Calculated properties

With DD-RSH-CAM, we obtain for an interstitial hydrogen atom (H_i) in cubic SrTiO3 [Pm-3m] (remark: The perfect crystal gains by a distortion that a defect or a carrier set off in another calculation, so it is probably unstable at 0 K, and these numbers are for the undistorted form) a spectral width of the emission at room temperature (h⁺ capture, initial q = 0) of 0.67 eV. Calculations on interstitial O in NaCa2IO6 [P21/c] (in equilibrium with the phases into which the crystal would decompose) with r²SCAN with HSE06 band edges yield a ΔHf (EF = E_VBM + Eg/2) of 2.59 eV. With PBE0, we obtain for a complex of fluorine incorporated on the oxygen sublattice and lanthanum incorporated on the hafnium sublattice (F_O–La_Hf) in zircon-type HfSiO4 a (+/0) level relative to the valence band maximum of 0.64 eV. Calculations on a (001) slab of CaBiVO5 [Pbca] (outermost layer O, subsurface O, from the bulk band edges) with r2SCAN yield an ionization energy of 7.15 eV. With HSE06, we obtain for a (120) slab of betaII-Li2FeSiO4 (outermost layer Li, subsurface FeO, a half layer of O and LiO, from the bulk band edges) an ionization energy of 4.61 eV. With r2SCAN, we obtain for a (010) slab of Y11Ni4In9 [Cmmm] (outermost layer 2 In, subsurface 2 In and, on the other side, outermost layer 2 Y, subsurface Y) a surface energy γ̄ (mean of top and bottom surfaces) of 1.25 J/m^2 and an average isotropic surface stress (positive = tensile) of 0.7 N/m. Calculations on a (100) slab of E-phase Mg3Cr2Al18 (outermost layer 2 Al, subsurface 4 Al) with r2SCAN yield a work function of 4.31 eV. Calculations on a complex of magnesium incorporated on the hafnium sublattice and tungsten incorporated on the hafnium sublattice (Mg_Hf–W_Hf) in monoclinic HfO2 [P2_1/c] with r2SCAN yield a metastable (+/0) level relative to the valence band maximum of -0.03 eV. With r²SCAN with HSE06 band edges, we obtain for an interstitial hydrogen atom (H_i) in anorthite (CaAl2Si2O8) [P-1] (growth conditions giving the lowest defect formation energy) a formation energy at the VBM for charge state +1 of -2.41 eV and a formation energy at the VBM for charge state -1 of 6.79 eV. Calculations on a (103) slab of Mn2CoAl3 [P4/mmm] (outermost layer MnAl, subsurface CoAl) with r2SCAN yield a work function of 4.71 eV. Calculations on O_i diffusion in fluorite-type CaF2 (charge state -2) with RPA+ on HSE06's orbitals (remark: In r2SCAN a form with the displaced host atom further from the guest, or the host further rearranged, lies up to 0.1 eV below the lowest compact form; this method missed its lab check) yield a migration barrier in all three dimensions of 1.54 eV. Calculations on zinc incorporated on the magnesium sublattice (Zn_Mg) in cubic Mg2Ge (growth conditions giving the lowest defect formation energy) with r²SCAN with HSE06 band edges yield a formation energy at the VBM for charge state 0 of 0.21 eV.